a-InGaZnO₄ (cooling rate 3 K/ps), O atom (bonded to 2 In, 1 Ga and 1 Zn at 1.98 to 2.26 Å), quenched structure 4, no defects by r²SCAN (remark: such values missed their lab check; a learned potential made the glass) → ¹⁷O quadrupole coupling C_Q (eQV_zz/h) 2.78 MHz, electric-field-gradient (EFG) asymmetry η 0.36